Sc2Zn3Ga (space group Fmmm) by r2SCAN -> ΔEf -0.50 eV/atom
Sc5CuGa4 (space group P4/mmm) by r2SCAN -> ΔEf -0.57 eV/atom